DFT results

crystal	case	method	remark	result
planar-constrained hexagonal h-GaN with 16.7% of the cations replaced by In	Ga<sub>40</sub>In<sub>8</sub>N<sub>48</sub> SQS supercell, one configuration, coherent with wurtzite (0001) at 0% biaxial strain	r2SCAN+rVV10	-	volume per cation site 23.48 Å^3; c/a lattice parameter ratio 1.600; mean in-plane stress (tensile positive) -16.9 GPa
single Ag adatom at a densely packed step edge of Ir(100)	-	r2SCAN+rVV10	-	adatom energy at the step bottom relative to the terrace -0.215 eV
reaction Ti(CH3)2Cp2* → Ti(CH3)Cp2* + CH3* on Si-terminated C54-TiSi2(111) precovered with 8.8 Cl per nm²	in-plane cell area 1.82 nm²	RPBE//rev-vdW-DF2	the surface itself rearranges; the layer rearranges into a lower form than its reference; the barrier may be far too high, as the path may not begin at the reactant's lowest pose; counts from the reactant's rearranged layer; the top may be too high, as its layer is in a higher form than the reactant's; may include a further rebuilding of the surface; no saddle, and the path may rise further; the reactant is unbound in this method, so this means little	energy barrier of the proposed pathway from the adsorbed reactant 0.93 eV
reaction Ru(CH2CHCHCH2)(PhEt)* → Ru(CH2CHCHCH2)* + PhEt* on Ru(10-11)	PhEt: ethylbenzene	rev-vdW-DF2	-	magnitude of the imaginary vibrational wavenumber at the saddle point, slab kept rigid 65 cm^-1; Bader charge on the adsorbate in the transition state (net) -0.88 e; zero-point energy contribution to the forward activation barrier -0.04 eV